First-principles data

Cl₃FeRb (space group No. 15) by r2SCAN+U+rVV10 => formation energy -1.68 eV per atom
AgI₂Tl (space group No. 140) by r2SCAN+rVV10 => formation energy -0.51 eV per atom
AlCsMo₂O₈ (space group No. 164) by DFT-HSE06 => formation energy -2.30 eV per atom
Ge₂Li₃Ni₃ (space group No. 115) by DFT-r2SCAN => formation energy -0.33 eV per atom
Ir₂Mg₅Pt (space group No. 141) by DFT-r2SCAN => formation energy -0.47 eV per atom
TcO(SO4)·H2O (space group P-1) by DFT-r2SCAN => formation energy -1.31 eV per atom
cadmium dolomite (C₂CdMgO₆) by DFT-r2SCAN => formation energy -1.87 eV per atom
CaCu₂O₄ (space group No. 88) by DFT-PBEsol => formation energy -1.37 eV per atom
KO₆RuSrTi (space group No. 216) by DFT-r2SCAN => formation energy -2.43 eV per atom
BeCaS₄Si (space group No. 82) by DFT-PBE => formation energy -1.17 eV per atom
O₂Sn (space group No. 10) by DFT-HSE06 => formation energy -1.47 eV per atom [observed: O2Sn (rutile, P42/mnm): formation enthalpy = -138.8 kcal/mol]
Cd₃Mn₂O₅ (space group No. 12) by r2SCAN+U => formation energy -1.57 eV per atom